Simulation summary

We ran the study of adsorption in HSE06 (starting from r2SCAN+rVV10's structures) on a sulvanite NbCu3Te4(1 0 0) slab (P-43m, no. 215) and found that its HSE06 adsorption energy of S is 0.59 eV and its difference in adsorption energies (O minus S) at the HSE06 level is 1.01 eV. When the (10-10) surface of SrCu2Al3 (P6/mmm) is calculated with the study of adsorption in HSE06 (starting from r2SCAN's structures), the HSE06 adsorption energy of S is -2.226 eV. We ran the study of adsorption in HSE06 (starting from r2SCAN's structures) on a chalcopyrite BeGeAs2(1 1 0) slab and found that its HSE06 adsorption energy of S is -0.15 eV. When a Cu3Au-type Cu3Pd(1 1 1) slab is calculated with the study of adsorption in HSE06 (starting from r2SCAN's structures), the HSE06 adsorption energy of S is -0.883 eV.